We ran rev-vdW-DF2 on SiH3(NEt2) adsorbed on bare Mo(110) (0.89 intact molecules per nm²) (remark: at best metastable, as a reacted form is lower in r2SCAN+rVV10) and found that its shortest bond from adsorbate Si to surface Mo is 2.55 angstrom.